Crystal	Space group	Case	Theory	Remark	Result	experiment
Pt3Fe	Pm-3m	using the Ni3Fe cell parameters	DFT-PBE	-	D(E) averaged from about 0.2 eV below to about 0.2 eV above E_F 1.071 states/eV per atom; average band velocity magnitude at E_F 3.802 10⁵ m/s; electron spin polarization in an energy window around E_F -35.09 %; Hill shear modulus 271.7 GPa; Hill Young's modulus E_H 732.0 GPa; C11 1020 GPa	-
Cu2IrAg	C2/m	-	PW91	-	D(E) averaged from about 0.2 eV below to about 0.2 eV above E_F 0.695 states/eV per atom; average band velocity magnitude at E_F 3.806 10⁵ m/s	-
CuGaCr2Se6	R3	-	DFT-PBE	-	D(E) averaged from about 0.2 eV below to about 0.2 eV above E_F 0.339 states/eV per atom; electron spin polarization in an energy window around E_F 55.01 %; largest on-site spin moment 2.553 μ_B	-
MgFeO3	R-3	under biaxial strain of -2% in the (0001) plane	DFT-PBE	doubtful: the average over energy may be far from the value at the Fermi level itself, and can even change the other way	D(E) averaged from about 0.2 eV below to about 0.2 eV above E_F 0.583 states/eV per atom	-
BiP3	R-3m	at a pressure of 2 GPa	DFT-PBE	-	D(E) averaged from about 0.2 eV below to about 0.2 eV above E_F 0.288 states/eV per atom	-
Ni2ReSn	Fm-3m	on the lattice of Ni2MnSn	DFT-PBE	-	D(E) averaged from about 0.2 eV below to about 0.2 eV above E_F 0.988 states/eV per atom; average band velocity magnitude at E_F 2.403 10⁵ m/s; electron spin polarization in an energy window around E_F -11.69 %; largest on-site spin moment 1.041 μ_B	-
HfZrCN	P2/m	uniaxial [001] strain of -0.5%	optB86b-vdW	-	D(E) averaged from about 0.2 eV below to about 0.2 eV above E_F 0.255 states/eV per atom; strain-induced change in total energy 0.504 meV atom⁻¹; uniaxial tensile stress (negative in compression) -2.228 GPa	-
PbGePBi	R3m	-	DFT (LDA)	-	D(E) averaged from about 0.2 eV below to about 0.2 eV above E_F 0.399 states/eV per atom; average band velocity magnitude at E_F 6.808 10⁵ m/s	-
PbHgSeTe	P4/mmm	at a pressure of 6 GPa	DFT-PBE	-	D(E) averaged from about 0.2 eV below to about 0.2 eV above E_F 0.228 states/eV per atom; average band velocity magnitude at E_F 7.835 10⁵ m/s	-
Ta2V3CN4	P3m1	under biaxial strain of -1.2% in the (10-10) plane	DFT-PBE	-	D(E) averaged from about 0.2 eV below to about 0.2 eV above E_F 0.371 states/eV per atom; strain-induced change in total energy 6.931 meV atom⁻¹; average in-plane stress (tensile positive) -9.304 GPa	-
Zr5C2N3	R-3m	-2.25% biaxial strain in the (0001) plane	revPBE	-	D(E) averaged from about 0.2 eV below to about 0.2 eV above E_F 0.261 states/eV per atom	-
Zr4AlSn	P-6m2	-	DFT-PBE	-	D(E) averaged from about 0.2 eV below to about 0.2 eV above E_F 0.808 states/eV per atom	-
PtTe	R-3m	(0001)-plane biaxial strain: +2%, cell clamped out of plane	PBE+D3(BJ)	-	D(E) averaged from about 0.2 eV below to about 0.2 eV above E_F 0.491 states/eV per atom; average band velocity magnitude at E_F 7.733 10⁵ m/s; average in-plane stress (tensile positive) 4.136 GPa	-
CaAu2ZrSe4	I-4m2	-	DFT-PBE	-	D(E) averaged from about 0.2 eV below to about 0.2 eV above E_F 0.304 states/eV per atom	-
W6Mo	Fmmm	+1% biaxial strain in the (010) plane	DFT-r2SCAN	-	D(E) averaged from about 0.2 eV below to about 0.2 eV above E_F 0.444 states/eV per atom; strain-induced change in total energy 5.291 meV atom⁻¹; average in-plane stress (tensile positive) 5.210 GPa	-
NbMoN2	P-3m1	-	PW91	-	D(E) averaged from about 0.2 eV below to about 0.2 eV above E_F 0.388 states/eV per atom	-
titanium disilicide (TiSi2)	Immm	-	DFT-PBE	-	D(E) averaged from about 0.2 eV below to about 0.2 eV above E_F 0.457 states/eV per atom; average band velocity magnitude at E_F 5.960 10⁵ m/s	-
Hf3Zr2O4N	R3m	-	DFT-PBE	-	D(E) averaged from about 0.2 eV below to about 0.2 eV above E_F 0.426 states/eV per atom	-
Ru3Al2	P-6m2	-	DFT-PBEsol	doubtful: the average over energy may be far from the value at the Fermi level itself, and can even change the other way	D(E) averaged from about 0.2 eV below to about 0.2 eV above E_F 1.253 states/eV per atom	-
titanium nitride (TiN)	-	-	DFT (LDA)	-	D(E) averaged from about 0.2 eV below to about 0.2 eV above E_F 0.394 states/eV per atom; average band velocity magnitude at E_F 7.426 10⁵ m/s; Hill shear modulus 209.2 GPa; Hill Young's modulus E_H 515.1 GPa; C11 684.6 GPa; C12 136.6 GPa	shear modulus 192 GPa (cubic), Young's modulus 450 GPa (298 K), C11 625 GPa (cubic), C12 165 GPa (cubic)
lanthanum diiodide (LaI2)	-	isolated sheet, biaxially strained in plane by +3.2%	DFT-PBEsol	-	D(E) averaged from about 0.2 eV below to about 0.2 eV above E_F 0.427 states/eV per atom; strain-induced change in total energy 21.62 meV atom⁻¹; mean in-plane 2D stress (positive = tensile) 2.047 N/m	-
MnNiAl2	P4/mmm	-	DFT-PBE	-	D(E) averaged from about 0.2 eV below to about 0.2 eV above E_F 0.457 states/eV per atom; average band velocity magnitude at E_F 4.362 10⁵ m/s; electron spin polarization in an energy window around E_F -21.58 %; largest on-site spin moment 2.207 μ_B	-
AlB2-type zirconium diboride	P6/mmm	under biaxial strain of -3.6% in the (0001) plane	AM05	-	D(E) averaged from about 0.2 eV below to about 0.2 eV above E_F 0.091 states/eV per atom; strain-induced change in total energy 49.60 meV atom⁻¹; average in-plane stress (tensile positive) -23.23 GPa	-
Hf4CN2	I-4m2	-1.6% biaxial strain in the (100) plane	DFT-PBEsol	-	D(E) averaged from about 0.2 eV below to about 0.2 eV above E_F 0.517 states/eV per atom; average in-plane stress (tensile positive) -7.199 GPa	-
WMoN2	P-6m2	under biaxial strain of -2% in the (0001) plane	BLYP	-	D(E) averaged from about 0.2 eV below to about 0.2 eV above E_F 0.598 states/eV per atom; average band velocity magnitude at E_F 5.787 10⁵ m/s; strain-induced change in total energy 16.66 meV atom⁻¹; average in-plane stress (tensile positive) -12.53 GPa	-
TiTaNb2Rh4	Amm2	-	DFT-r2SCAN	-	D(E) averaged from about 0.2 eV below to about 0.2 eV above E_F 0.427 states/eV per atom	-
HfTiSe4	Cmmm	+4.5% strain along [100], no Poisson relaxation	DFT-PBEsol	-	D(E) averaged from about 0.2 eV below to about 0.2 eV above E_F 0.131 states/eV per atom; strain-induced change in total energy 22.23 meV atom⁻¹; uniaxial tensile stress (negative in compression) 6.400 GPa	-
Hf5Te4	I4/m	using the Ti5Te4 cell parameters	DFT-PBEsol	-	D(E) averaged from about 0.2 eV below to about 0.2 eV above E_F 0.445 states/eV per atom	-
W2RuAl5	P4/mmm	[100], [001] shear strain component = +1.12%	DFT-PBEsol	-	D(E) averaged from about 0.2 eV below to about 0.2 eV above E_F 0.558 states/eV per atom; shearing stress 1.115 GPa	-
Ba2TiNbO6	P4/mmm	-	DFT-PBE	-	D(E) averaged from about 0.2 eV below to about 0.2 eV above E_F 0.201 states/eV per atom	-
AgCuCoSn	F-43m	at 10 GPa	WC	-	D(E) averaged from about 0.2 eV below to about 0.2 eV above E_F 0.681 states/eV per atom; average band velocity magnitude at E_F 4.875 10⁵ m/s	-
CaOsS3	I4/mcm	-	DFT-PBE	-	D(E) averaged from about 0.2 eV below to about 0.2 eV above E_F 0.471 states/eV per atom	-